Ti10Mo7Al47 [#47]; r2SCAN; B_0 131 GPa
PdAsO4 [P2/m], (10-2) surface; r2SCAN; surface energy σ 0.6 J m-2